Formula, Symmetry, Case, Method, Result
Cu4NiRu, P4/mmm, -, HSE06, calculated VBM–CBM gap 0.00 eV
Au2SnBr6, R-3, at 4 GPa, DD-RSH-CAM, calculated lowest direct bandgap 2.053 eV